Simulation summary

compound; case; theory; remark; common logarithm of the rate in s⁻¹ per empty site for crossing the barrier from the gas at 1 Torr and 25 °C; common logarithm of the rate in s⁻¹ per empty site for crossing the barrier from the gas at 1 Torr and 250 °C; common logarithm of the rate in s⁻¹ per empty site for crossing the barrier from the gas at 1 Torr and 600 °C; log10 of the rate constant in s⁻¹ for reaction from the adsorbed state at 25 °C; log10 of the rate constant in s⁻¹ for reaction from the adsorbed state at 250 °C; log10 of the rate constant in s⁻¹ for reaction from the adsorbed state at 600 °C
H-terminated Ge(111) (one H per surface Ge atom); etch step (*Ge)GeH2(OH) + HF(g) → *GeH + GeH2F(OH)(g) (HF breaking the last Ge-Ge back bond), 1.25 nm² slab model; transition-state theory on HSE06-D3(BJ)//r²SCAN+rVV10 with a ωB97M-V cluster correction; r2SCAN+rVV10 missed its lab check on barriers; -24.6; -12.8; -6.4; -22.6; -7.6; 0.4